Simulation summary

BLYP gives TlFeCl₆ [R-3] (spins up-up-down) a magnetic moment of 0.21 μB/atom.
PBEsol+DMFT predicts that Co₇Ir [P-6m2] has a largest lasting moment of a d shell in the paramagnet of 0.921 μB, a largest instantaneous moment of a d shell of 1.669 μB and a mass enhancement of the quasiparticles of 2.078.
PBEsol+DMFT gives Sc4Fe [I4/m] a largest lasting moment of a d shell in the paramagnet of 0.159 μB, a largest instantaneous moment of a d shell of 1.677 μB and a mass enhancement of the quasiparticles of 1.060.
DFT-r2SCAN gives Hf3TiCr2Si4 [Amm2] (+2% uniaxial strain along [100]) a longest distance from Ti to its first shell of neighbours of 2.691 Å and a mean transverse strain of -0.548 %.
DFT-PBEsol predicts that In₄GaP₄As [I-4m2] has an elastic constant C33 of 97.23 GPa, an elastic constant C44 of 43.47 GPa, a Poisson's ratio (Hill average) of 0.286, a Vickers hardness (empirical estimate) of 5.057 GPa, a longitudinal speed of sound in a polycrystal of 4.787 km/s and a transverse speed of sound in a polycrystal of 2.621 km/s.
DFT-r2SCAN gives Nb3SnC [Cmcm] (+1% biaxial strain in the (100) plane) (remark: doubtful) a density of states within about 0.2 eV of the Fermi level of 0.642 states/eV per atom and an energy relative to the unstrained cell of 2.382 meV/atom.
PBEsol+U predicts that a 2D sheet of NpSO₅ (+3.6% biaxial strain in its plane) has a largest spin moment on one atom of 0.784 μB.
DFT-HSE06 predicts that NaBiW₂Se₈ [C2/m] has a formation energy of -0.27 eV/atom.